Calculated properties

formula & symmetry & system & method & remark & result \\
\hline
a-InGaZnO4 obtained at a quenching rate of 270 K ps⁻¹ & - & Ga atom (bonded to 4 O; 2.67 Å from the defect) at an O vacancy (charge +2; the missing O was bonded to 2 Ga and 1 Zn; nearest metals Ga at 2.1 Å, Ga at 2.7 Å, Zn at 2.7 Å, Ga at 3.4 Å and Zn at 3.9 Å) & LAK on r²SCAN geometries & such values missed their lab check; a learned potential made the glass & quadrupole coupling C_Q of ⁷¹Ga -23.1 MHz \\
α-quartz silicon dioxide & P3221 & Ge_Si-As_Si complex, charge 0, spin 1/2, about C1 symmetry, nucleus: O with 1 Si at 1.63 Å and 1 As at 1.73 Å, 1.73 Å from the atom with the most spin & r²SCAN on HSE06 geometries & this charge is never the stable one; in a test radical the isotropic part was over 25% off the all-electron value & isotropic ¹⁷O hyperfine coupling a -27.0 MHz; axial ¹⁷O hyperfine coupling b (A∥ = a + 2b) -5.67 MHz \\
gas-phase electron–YCl2I collision process yielding the YCl2⁺ fragment ion, a neutral I atom and 2 free electrons & - & - & CCSD(T)//ωB97X-D3(BJ) & not checked against measurements & thermochemical threshold energy at 0 K 10.46 eV \\
Si32C16O48H32 model of organosilicate glass (SiCOH) in which one bridge in four is CH2 & - & reaction Si-C + HF → Si-F + H-C of one molecule with one Si-C bond, scission of a representative 1.86 Å bond, with 2 O and 2 C around the attacked silicon and 2 H and 2 Si around the leaving carbon, whose other bonds lie 107°, 110° and 115° from it & PBE0-D3(BJ) on r²SCAN+rVV10 geometries & the same calculation in r2SCAN+rVV10 missed its lab check on reaction energies; the glass is a bond-switching model & reaction energy (from the free gas and the empty glass, negative if favourable) -0.39 eV \\
C-adatom-covered ε-TaN(10-11) (N-terminated) & - & slab area 1.12 × 10⁻¹⁴ cm² per cell & r²SCAN+rVV10//rev-vdW-DF2 & not checked against measurements & mean formation energy per adsorbate (0.9 per nm², against CH4(g) and H2(g)) 1.89 eV; mean formation energy per adsorbate (3.6 per nm², against CH4(g) and H2(g)) 2.01 eV \\
ferroelectric orthorhombic hafnium dioxide & - & B_Hf defect & DD-RSH-CAM & a further charge may be stable; this method missed its lab check & lowest stable charge -1 e \\
bare NiSi(010), in the setting Pnma, whose b is the shortest axis versus amorphous SiO2 with 4.1 OH per nm² & - & initial uptake of HfCl4 after the inhibitor aniline (100 Pa; a full layer wherever it stays), precursor partial pressure 10 Pa & transition-state theory on r²SCAN+rVV10 (no better than guessing on published processes) & this method missed its lab check on sticking probabilities; first steps on ideal surfaces, not a film's selectivity; one patch of a glass that a learned potential made; the limits are for a further step that takes 1 s or no time; the slab has a lower form; this approach missed its lab check on selectivity; uptake on NiSi(010) is rough & lower limit of log10 of the uptake rate on NiSi(010) over that on SiO2 (150 °C) -16.3; upper limit of log10 of the uptake rate on NiSi(010) over that on SiO2 (150 °C) 0.0 \\
gaseous HfH3 & - & name: hafnium trihydride & CCSD(T)//ωB97X-D3(BJ) & not checked against measurements & vertical ionization energy 7.69 eV; adiabatic ionization energy 7.31 eV; vertical electron affinity 0.51 eV \\